Calculated properties

the reaction H2O* + O* → 2 OH* on Sc/Si-terminated ScSi(010) (axes c < a < b) by rev-vdW-DF2 => TS O···H distance (bond cleavage) 1.11 Å, forming H-O bond distance at the TS 1.44 Å, magnitude of the imaginary frequency at the transition state in the rigid-slab approximation 191 1/cm, Q_ads^TS (Bader, net) -1.37 e
(2,4-dimethylpentadienyl)(ethylcyclopentadienyl)ruthenium adsorbed on amorphous Si2N2O with 1.7 NH2, 3.4 OH and 3.4 NH per nm², coverage 0.85 per nm², intact by r2SCAN+rVV10 (remark: one small patch, and a learned potential made the glass; the surface is metastable, as it has a lower form) => net Bader charge of the adsorbate 0.02 e, vacuum level shift ΔE_vac due to adsorption -0.42 eV